{"formula": "amorphous oxide of In and Zn in the atomic ratio 1:3", "case": "In atom (bonded to 6 O at 2.07 to 2.37 Å), defect-free, quenched sample 6", "xc": "LAK on r²SCAN geometries", "remark": "such values missed their lab check, which had only other elements; a learned potential made the glass", "¹¹⁵In NQCC (C_Q) [MHz]": -228}
{"formula": "clean rutile TiO2 (110) surface", "case": "ordered monolayer of the thiol C11H24S (R-SH → RS* + H*, R = undecyl, H* on a surface anion), 5.23 molecules per nm², 2 per cell", "xc": "BEEF-vdW on rev-vdW-DF2 geometries", "remark": "not checked against measurements; sensitive to the slab's thickness; not every molecule is bonded to the surface; protons moved, so the layer isn't quite the equation's product", "reaction energy per molecule relative to the uncoated surface and gas-phase molecules (negative = favorable) [eV]": -0.99}
{"formula": "polar orthorhombic (Pca21) Hf0.5Zr0.5O2 with N on 3.12% of the anion sites and compensating vacancies on 1.56% of the O sites", "case": "(001) film at -2% biaxial strain, one quasi-random Hf16Zr16O61N2 cell, single domain, axis 1 the long one and 3 along the polarization as counted from fluorite", "xc": "GGA-PBEsol", "remark": "not checked against measurements; functionals disagree widely", "out-of-plane d33,f of a substrate-clamped film [pm/V]": -1.22}
{"formula": "an extra La atom in amorphous SiO2 of ordinary density, built by bond switching", "case": "charge +1, Fermi level at mid-gap, mean over cells' lowest sites", "xc": "r²SCAN", "remark": "not checked against measurements; the glass is a bond-switching model", "solution energy with respect to elemental bulk La [eV]": -1.46, "solution energy with a gas-phase La atom as reference [eV]": -5.39}